{"formula": "Sr2AlAu", "sg": "Amm2", "xc": "PET-OMat-S (machine-learned potential)", "wavenumber of the lowest-lying optical phonon at the Brillouin zone centre (negative if imaginary) [cm-1]": 58.10}